{"compound": "C16H12AgClN2O4S", "space_group": "P-1", "method": "r²SCAN+rVV10", "single-crystal elastic constant C24 [GPa]": -0.8, "single-crystal elastic constant C25 [GPa]": 1.2, "single-crystal elastic constant C26 [GPa]": -0.4, "single-crystal elastic constant C34 [GPa]": -0.8, "single-crystal elastic constant C35 [GPa]": 1.1, "single-crystal elastic constant C36 [GPa]": 0.5}